DFT results

## 2H-molybdenum disulfide, hydrogen interstitial (Hᵢ), 2H polytype, at the measured lattice, charge -1, Cs symmetry
DFT-HSE06 results
d(H–S) at the defect: 1.414 Å